crystal & case & functional & remark & result \\
\hline
near-interface C dangling bond (three C–Si back bonds) in polar-face 4H-SiC/SiO$_{2}$ after H addition & 0.9 Å into the 4H-SiC from interface 2, the C face, (000-1), of 4H-SiC against SiO2 & hybrid DFT (HSE06) & one site in one model; a lower structure may be missing; this method missed its lab check & H binding energy at fixed charge state q = 0 (free-atom reference, positive = bound) 4.34 eV; E$_{b}$(H) (free-atom reference, E$_{F}$ = E$_{V}$ of 4H-SiC, positive if bound) 4.34 eV; binding energy relative to an isolated H atom with the Fermi level at midgap of 4H-SiC (positive = bound) 4.34 eV; energy released on binding a free H atom with the Fermi level at the bottom of the 4H-SiC conduction band 3.06 eV \\
N on O's site with added H near the interface of amorphous SiO2 on amorphous InGaZnO4 (model 2) & 1.5 Å into the amorphous InGaZnO4 from interface 1 & hybrid DFT (HSE06) & one site in one model; the passivant doesn't stay bonded at the defect; a nearby site is lower; a lower state of another sort isn't counted; includes a wider rearrangement of the stack; an unsure charge correction; its depth differs with its charge; not checked against measurements & energy required to remove the H atom to a free atom, with the Fermi level at midgap of amorphous InGaZnO$_{4}$ 4.61 eV \\
oxygen vacancy with incorporated hydrogen near the interface between amorphous Al$_{2}$O$_{3}$ and the amorphous InGaZnO$_{4}$ beneath it & 1.6 Å into the amorphous InGaZnO4 from interface 2 & hybrid DFT (HSE06) & one site in one model; includes a wider rearrangement of the stack; a lower structure may be missing; the passivant doesn't stay bonded at the defect; an unsure charge correction; its depth differs with its charge; not checked against measurements & binding energy with respect to atomic H (positive = exothermic binding) at E$_{F}$ = E$_{V}$ of amorphous InGaZnO$_{4}$ 5.34 eV; energy required to remove the H atom to a free atom, with the Fermi level at midgap of amorphous InGaZnO$_{4}$ 4.03 eV; dissociation energy for release of a free H atom, E$_{F}$ = E$_{CBM}$ of a-InGaZnO$_{4}$ 2.72 eV \\